the reaction CH3NH2* → CH2NH2* + H* on Ru(10-15) by r2SCAN+rVV10//rev-vdW-DF2 (remark: not checked against measurements) → reaction energy at infinite separation of the adsorbed species -0.51 eV
elementary step MoO2(C2H4)I* + * → MoO2I* + C2H4* on Mo(110) by optB88-vdW//rev-vdW-DF2 (remark: this method puts whole depositions too far uphill; a bond is so stretched that an adsorbate may be little more than its pieces) → reaction energy at infinite separation of the adsorbed species -0.43 eV